Simulation summary

| crystal | symmetry | system | method | remark | result |
|---|---|---|---|---|---|
| w-AlN | - | B_Al–Vac_N, μ_tot(q = +1) = 0 μB, μ_tot(q = 0) = 1 μB | HISS | - | offset ΔQ of the potential energy curve minima for charge states +1 and 0 1.09 amu^½ Å; peak atomic displacement for the +1/0 charge-state pair 0.21 Å |
| hexagonal GaN | - | S_N–H_i, spin magnetic moments of 1 and 0 μB in charge states +1 and 0, respectively, metastable in charge state +1 | r2SCAN meta-GGA | one charge is never the lowest (negative U); the pair isn't bound at some charges | offset ΔQ of the potential energy curve minima for charge states +1 and 0 1.77 amu^½ Å; peak atomic displacement for the +1/0 charge-state pair 0.18 Å |
| orthorhombic HfO2 | Pca21, #29 | In_Hf, μ_tot(q = 0) = 1 μB, μ_tot(q = -1) = 0 μB | DD-r2SCAN | the same atoms are lower as another defect | offset ΔQ of the potential energy curve minima for charge states 0 and -1 3.43 amu^½ Å; peak atomic displacement for the 0/-1 charge-state pair 0.17 Å |
| wurtzite ZnO | P63mc, #186 | Sn_Zn–H_i, μ_tot(q = +2) = 1 μB, μ_tot(q = +1) = 0 μB | DD-r2SCAN | one charge is never the lowest (negative U); the pair isn't bound at some charges | offset ΔQ of the potential energy curve minima for charge states +2 and +1 2.73 amu^½ Å; peak atomic displacement for the +2/+1 charge-state pair 0.31 Å |
| zinc-blende ZnS | - | S_Zn, μ_tot(q = 0) = 0 μB, μ_tot(q = -1) = 1 μB | r2SCAN meta-GGA | - | offset ΔQ of the potential energy curve minima for charge states 0 and -1 5.45 amu^½ Å; peak atomic displacement for the 0/-1 charge-state pair 0.67 Å |
| diamond cubic Si | - | O_Si, μ_tot(q = 0) = 0 μB, μ_tot(q = -1) = 1 μB | r2SCAN meta-GGA | it has rearranged away from the named sites | offset ΔQ of the potential energy curve minima for charge states 0 and -1 1.75 amu^½ Å; peak atomic displacement for the 0/-1 charge-state pair 0.13 Å |
| diamond-cubic Ge | Fd-3m, #227 | As_Ge–Vac_Ge, μ_tot(q = -1) = 0 μB, μ_tot(q = -2) = 1 μB | HISS | the spin is unsure | offset ΔQ of the potential energy curve minima for charge states -1 and -2 2.94 amu^½ Å; peak atomic displacement for the -1/-2 charge-state pair 0.14 Å |
| monoclinic InGaZnO4 | P2/m, #10 | Mg_Zn–Vac_Zn, cation-ordered structure, total magnetic moment 1 μB for q = -1 and 0 μB for q = -2 | HISS | one charge is never the lowest (negative U) | offset ΔQ of the potential energy curve minima for charge states -1 and -2 4.05 amu^½ Å; peak atomic displacement for the -1/-2 charge-state pair 0.28 Å |
| molybdenite (MoS2) | P63/mmc, #194 | Ti_Mo, μ_tot(q = -1) = 1 μB, μ_tot(q = -2) = 0 μB | HISS | an unsure charge correction | offset ΔQ of the potential energy curve minima for charge states -1 and -2 0.69 amu^½ Å; peak atomic displacement for the -1/-2 charge-state pair 0.03 Å |
| N interstitial defect near the interface between SiO2 and the underlying Si3N4 | - | 1.2 Å from interface 1 in a-SiO2, bonded to 1 N for q = +3 and to 3 Si for q = -3 | HSE06 hybrid DFT | one site in one model; includes a wider rearrangement of the stack; the defect moves or rebonds away from this site; not converged with the cell's size; its depth differs with its charge; this method missed its lab check; includes rebonding | total mass-weighted displacement, -1/-3 29.4 amu^½ Å |
| alpha-quartz SiO2 | P3221, #154 | B_i, μ_tot(q = +3) = 0 μB, μ_tot(q = +2) = 1 μB | HSE06 hybrid DFT | one charge is never the lowest (negative U); an unsure charge correction | offset ΔQ of the potential energy curve minima for charge states +3 and +2 5.11 amu^½ Å; peak atomic displacement for the +3/+2 charge-state pair 0.82 Å |
| θ-Al2O3 | C2/m | interstitial H, net spin 0 μB at charge +1 and 1 μB at charge 0 | r2SCAN meta-GGA | one charge is never the lowest (negative U) | offset ΔQ of the potential energy curve minima for charge states +1 and 0 1.96 amu^½ Å; peak atomic displacement for the +1/0 charge-state pair 0.59 Å |
| cubic Y2O3 | - | Ni_Y, Y site surrounded by 6 O atoms averaging 2.28 Å away, m_tot(q = -2) = 1 μB, m_tot(q = -3) = 0 μB, q = -3 not in its ground-state configuration | DD-r2SCAN | it has rearranged away from the named sites | offset ΔQ of the potential energy curve minima for charge states -2 and -3 4.68 amu^½ Å; peak atomic displacement for the -2/-3 charge-state pair 0.54 Å |
| 4H-SiC | P63mc, #186 | Al_Si–Si_C, on the quasi-cubic site of C and the quasi-cubic site of Si, net spin 1 μB at charge 0 and 0 μB at charge -1 | r2SCAN meta-GGA | the pair isn't bound at some charges | offset ΔQ of the potential energy curve minima for charge states 0 and -1 1.01 amu^½ Å; peak atomic displacement for the 0/-1 charge-state pair 0.14 Å |
| rock-salt MgO | - | Pt_Mg, μ_tot(q = 0) = 2 μB, μ_tot(q = -1) = 1 μB | HISS | - | offset ΔQ of the potential energy curve minima for charge states 0 and -1 1.95 amu^½ Å; peak atomic displacement for the 0/-1 charge-state pair 0.23 Å |
| hexagonal La2O3 | P-3m1 | Bi on La's site, net spin 1 μB at charge -1 and 0 μB at charge -2 | DD-r2SCAN | one charge is never the lowest (negative U); the same atoms are lower as another defect | offset ΔQ of the potential energy curve minima for charge states -1 and -2 4.55 amu^½ Å; peak atomic displacement for the -1/-2 charge-state pair 0.32 Å |